DFT results

Q: What does MACE-MPA-0+D3(BJ) (machine-learned potential) give for Al2Ga2SbAs3 (Cmm2)?
A: The volume per atom is 24 Å3/atom.

Task: estimate the DFT-PBE result for a neutral missing Cs atom in cubic CsO₄Cl (simulation box of 24 atoms).
Answer: average outward displacement of the defect's nearest neighbors 0.010 Å and greatest distance moved by any host atom 0.010 Å

Q: What does PET-MAD-S 1.6 (machine-learned potential) give for a neutral Ti vacancy in ε-Ti2N (P42/mnm) (24-atom cell, N-rich)?
A: The formation energy is 1.3 eV.

Q: What does DFT (LDA) give for ThOSe (P4/nmm) (remark: doubtful: it includes the strain energy of another functional's geometry)?
A: The heat of formation is -3.2 eV atom⁻¹.

Q: What does DFT-PBEsol give for PbHfSrBaO₆ (Pmmm)?
A: The avg. distance from Sr to its 12 NNs is 2.946 Å.

Q: What does DFT-PBE give for corundum-type In₂O₃(0001) (9.8 Å slab)?
A: The specific surface energy is 1.0 J m-2.

Task: estimate the DFT (r2SCAN) result for TiTlPSe₅ (C2/m) (remark: doubtful: it includes the strain energy of another functional's geometry).
Answer: heat of formation -0.7 eV atom⁻¹

Q: What does PET-OMAD-S (machine-learned potential) give for Al₄Ga₄PNSb₆ (I4̄2m)?
A: The heat of formation is -0.1 eV atom⁻¹.